Compound & Symmetry & System & Theory & Result \\
\hline
ScAg₂ & #139 & - & LDA & volume 17.2 Å³ per atom \\
Ge & - & two-dimensional structure & PBEsol & density of states within about 0.2 eV of the Fermi level 0.136 states/eV per atom; mean in-plane Young's modulus of the sheet 55.12 N/m \\
BaSrCd₁₀ & #191 & - & PBEsol & density 7.611 g/cm³; mean distance to the nearest neighbour 3.008 Å; lattice constant a 6.012 Å; lattice constant c 9.404 Å; mean distance from the Cd site to its first shell of neighbours 2.950 Å \\
KCa₄AsO₃ & #187 & (10-10) in-plane biaxial strain of -3% & MACE-MPA-0 (machine-learned potential) & energy relative to the unstrained cell 7.886 meV/atom; mean in-plane stress, positive in tension -1.857 GPa \\
Ag₂Cu₂OS & #35 & -3% [100] uniaxial strain & PBE & mean electron mass 0.61 electron masses \\
CoPtCu & #156 & (0001) in-plane biaxial strain of +4.5% & PBE & lattice constant a 2.796 Å; lattice constant c 6.170 Å; density 12.62 g/cm³; mean distance to the nearest neighbour 2.560 Å; shortest distance from Co to its first shell of neighbours 2.529 Å; longest distance from Co to its first shell of neighbours 2.796 Å \\
Ta₃NbO₁₀ & #25 & - & r2SCAN & lattice constant a 3.832 Å; lattice constant b 7.340 Å; lattice constant c 6.202 Å; density 7.575 g/cm³; mean distance to the nearest neighbour 1.930 Å; shortest distance from Ta to its first shell of neighbours 1.918 Å \\
LiTaO₃ & #63 & - & r2SCAN & energy relative to the R3c structure 204.3 meV/atom \\
Al₃InN₄ & #221 & -1% [110] uniaxial strain & LDA & energy relative to the unstrained cell 1.405 meV/atom; uniaxial stress, positive in tension -4.647 GPa \\
HfSnSe₂Te₂ & - & two-dimensional structure & PBE & work function 5.48 eV \\
Bi5SbSeTe8 & - & sheet & PBEsol & calculated smallest direct gap 1.079 eV \\
GeSi₃C₃Sn & #8 & (001) in-plane biaxial strain of +1.5% & r2SCAN & longest distance from Si to its first shell of neighbours 1.990 Å; strain normal to the (001) plane -0.870 % \\
SrCaZrTiO6 & P-42c & +2% uniaxial strain along [001] & LDA & mean electron mass 1.11 electron masses \\
CaTiNP & #160 & - & PET-OMAD-S (machine-learned potential) & bulk modulus 125 GPa \\
rock-salt ZrN & #225 & - & PBE & density of states within about 0.2 eV of the Fermi level 0.341 states/eV per atom; mean Fermi velocity 9.992 10⁵ m/s \\
Ba₂HfZrP₄ & #99 & (001) in-plane biaxial strain of -1% & PBEsol & strain normal to the (001) plane 0.670 % \\